Computed values

With the study of a defect (r²SCAN+rVV10, against HSE06's band edges), we obtain for Fe_{Se} in Te3SeO8 (space group P-1) a defect formation energy E_f (EF at midgap, most favorable chemical potentials) of 1.97 eV.
Calculations on Na_{i} in PtGe64 (space group R-3m) with the study of a defect (r²SCAN, against HSE06's band edges) yield a defect formation energy E_f (EF at midgap, most favorable chemical potentials) of 1.21 eV and an interstitial E_f at EF = Eg/2 (elemental chemical potential) of 0.58 eV.
Calculations on Ni_{i} in α-yttrium pyrosilicate with the study of a defect (r²SCAN, against HSE06's band edges) yield a defect formation energy E_f (EF at midgap, most favorable chemical potentials) of 1.67 eV and an interstitial E_f at EF = Eg/2 (elemental chemical potential) of 1.67 eV.
With the study of a defect (r²SCAN, against HSE06's band edges), we obtain for Co_{Y} in M'-type yttrium tantalate a defect formation energy E_f (EF at midgap, most favorable chemical potentials) of 1.11 eV.
Calculations on Mg_{B} in AgBS2 (space group I-42d) with the study of a defect (r²SCAN, against HSE06's band edges) yield a defect formation energy E_f (EF at midgap, most favorable chemical potentials) of 0.22 eV.
With the study of a defect (r²SCAN+rVV10, against HSE06's band edges), we obtain for H_{i} in In3BiS4 (space group Cc) a defect formation energy E_f (EF at midgap, most favorable chemical potentials) of 0.58 eV.
Calculations on Cl_{i} in ordered ZnSe0.75S0.25 (space group R3m) with the study of a defect (r²SCAN, against HSE06's band edges, with one trapped carrier's self-interaction removed) yield a defect formation energy E_f (EF at midgap, most favorable chemical potentials) of 2.88 eV and an interstitial E_f at EF = Eg/2 (elemental chemical potential) of 1.66 eV.
Calculations on Cu_{i} in Cu2Ba2S3 (space group C2/m) with the study of a defect (r²SCAN+rVV10, against HSE06's band edges) yield a defect formation energy E_f (EF at midgap, most favorable chemical potentials) of 0.91 eV and an interstitial E_f at EF = Eg/2 (elemental chemical potential) of 0.91 eV.
Calculations on S_{i} in alpha-magnesium sesquicarbide with the study of a defect (r²SCAN, against HSE06's band edges) yield a defect formation energy E_f (EF at midgap, most favorable chemical potentials) of 5.13 eV and an interstitial E_f at EF = Eg/2 (elemental chemical potential) of 1.78 eV.
Calculations on Al_{i} in lanthanum gallium garnet (La3Ga5O12) (space group Ia-3d) with the study of a defect (r²SCAN, against HSE06's band edges, with one trapped carrier's self-interaction removed) yield a defect formation energy E_f (EF at midgap, most favorable chemical potentials) of 1.05 eV and an interstitial E_f at EF = Eg/2 (elemental chemical potential) of -2.37 eV.
Calculations on interstitial Mg in Pb3O4 (space group P42/mbc) with the study of a defect (r²SCAN, against HSE06's band edges) yield a defect formation energy E_f (EF at midgap, most favorable chemical potentials) of 2.62 eV and an interstitial E_f at EF = Eg/2 (elemental chemical potential) of -2.65 eV.
Calculations on Fe_{Al} in AlBaBO4 (space group Cm) with the study of a defect (r²SCAN, against HSE06's band edges) yield a defect formation energy E_f (EF at midgap, most favorable chemical potentials) of 0.56 eV.
Calculations on Ag_{Sc} in Bi3ScBa3 (space group Cmce) with the study of a defect (r²SCAN+rVV10, against HSE06's band edges, with one trapped carrier's self-interaction removed) yield a defect formation energy E_f (EF at midgap, most favorable chemical potentials) of 0.83 eV.
Calculations on interstitial Co in MgZnSn2As4 (space group I-4) with the study of a defect (r²SCAN+rVV10, against HSE06's band edges) yield a defect formation energy E_f (EF at midgap, most favorable chemical potentials) of 2.15 eV and an interstitial E_f at EF = Eg/2 (elemental chemical potential) of 1.62 eV.
With the study of a defect (r²SCAN+rVV10, against HSE06's band edges), we obtain for O_{i} in InAsSe3 (space group Cmc2_1) a defect formation energy E_f (EF at midgap, most favorable chemical potentials) of 1.26 eV and an interstitial E_f at EF = Eg/2 (elemental chemical potential) of -0.79 eV.
Calculations on Zr on Sn's site in Sn2GeSi (space group I-42d) with the study of a defect (r²SCAN, against HSE06's band edges) yield a defect formation energy E_f (EF at midgap, most favorable chemical potentials) of 2.84 eV.
With the study of a defect (r²SCAN, against HSE06's band edges), we obtain for Cd_{Ir} in Ir3Si5 (space group P2_1/c) a defect formation energy E_f (EF at midgap, most favorable chemical potentials) of 3.26 eV.
Calculations on Mg_{i} in silver metagermanate (Ag2GeO3) (space group P2_12_12_1) with the study of a defect (r²SCAN, against HSE06's band edges) yield a defect formation energy E_f (EF at midgap, most favorable chemical potentials) of 1.87 eV and an interstitial E_f at EF = Eg/2 (elemental chemical potential) of -4.05 eV.
With the study of a defect (r²SCAN, against HSE06's band edges, with one trapped carrier's self-interaction removed), we obtain for Li_{i} in X2-scandium oxyorthosilicate a defect formation energy E_f (EF at midgap, most favorable chemical potentials) of -0.12 eV and an interstitial E_f at EF = Eg/2 (elemental chemical potential) of -1.46 eV.
With the study of a defect (r²SCAN, against HSE06's band edges), we obtain for Cl_{i} in Lu2O4 (space group C2/m) a defect formation energy E_f (EF at midgap, most favorable chemical potentials) of 4.04 eV and an interstitial E_f at EF = Eg/2 (elemental chemical potential) of 2.84 eV.
Calculations on C_{i} in YLa3O6 (space group R-3) with the study of a defect (r²SCAN, against HSE06's band edges) yield a defect formation energy E_f (EF at midgap, most favorable chemical potentials) of 3.75 eV and an interstitial E_f at EF = Eg/2 (elemental chemical potential) of 3.75 eV.
Calculations on N_{i} in Al2Ge2O7 (space group C2/c) with the study of a defect (r²SCAN, against HSE06's band edges) yield a defect formation energy E_f (EF at midgap, most favorable chemical potentials) of 4.96 eV and an interstitial E_f at EF = Eg/2 (elemental chemical potential) of 3.93 eV.
Calculations on Al_{Si} in pyrochlore-type scandium disilicate with the study of a defect (r²SCAN, against HSE06's band edges, with one trapped carrier's self-interaction removed) yield a defect formation energy E_f (EF at midgap, most favorable chemical potentials) of -0.42 eV.
Calculations on Ge_{Al} in Al2Sr2O5 (space group Ima2) with the study of a defect (r²SCAN, against HSE06's band edges) yield a defect formation energy E_f (EF at midgap, most favorable chemical potentials) of 0.71 eV.
With the study of a defect (r²SCAN, against HSE06's band edges), we obtain for interstitial F in MgZrO3 (space group R3c) a defect formation energy E_f (EF at midgap, most favorable chemical potentials) of 1.83 eV and an interstitial E_f at EF = Eg/2 (elemental chemical potential) of -1.50 eV.
Calculations on Cl_{i} in lead(II) sulfide (PbS) (space group Cmcm) with the study of a defect (r²SCAN+rVV10, against HSE06's band edges) yield a defect formation energy E_f (EF at midgap, most favorable chemical potentials) of 1.50 eV and an interstitial E_f at EF = Eg/2 (elemental chemical potential) of -0.04 eV.
Calculations on Zn_{i} in α-TiY2O5 with the study of a defect (r²SCAN, against HSE06's band edges) yield a defect formation energy E_f (EF at midgap, most favorable chemical potentials) of 1.04 eV and an interstitial E_f at EF = Eg/2 (elemental chemical potential) of 1.04 eV.
Calculations on interstitial Ga in In4GeS4 (space group Pa-3) with the study of a defect (r²SCAN, against HSE06's band edges) yield a defect formation energy E_f (EF at midgap, most favorable chemical potentials) of 0.91 eV and an interstitial E_f at EF = Eg/2 (elemental chemical potential) of 0.80 eV.
With the study of a defect (r²SCAN, against HSE06's band edges, with one trapped carrier's self-interaction removed), we obtain for As on Te's site in BaTe2O6 (space group Cmcm) a defect formation energy E_f (EF at midgap, most favorable chemical potentials) of 1.61 eV and a defect formation energy at mid-gap on the lowest-energy site under the most favorable growth conditions of 1.01 eV.
Calculations on interstitial O in Hg3CdSe4 (space group Pmn21) with the study of a defect (r²SCAN, against HSE06's band edges) yield a defect formation energy E_f (EF at midgap, most favorable chemical potentials) of 1.35 eV and an interstitial E_f at EF = Eg/2 (elemental chemical potential) of 0.00 eV.
With the study of a defect (r²SCAN, against HSE06's band edges), we obtain for Na on Bi's site in Bi3Al5O12 (space group Ia-3d) a defect formation energy E_f (EF at midgap, most favorable chemical potentials) of -1.31 eV and a defect formation energy at mid-gap on the lowest-energy site under the most favorable growth conditions of -1.31 eV.
Calculations on Be_{i} in IrY3O6 (space group R-3) with the study of a defect (r²SCAN, against HSE06's band edges) yield a defect formation energy E_f (EF at midgap, most favorable chemical potentials) of 3.32 eV and an interstitial E_f at EF = Eg/2 (elemental chemical potential) of -1.14 eV.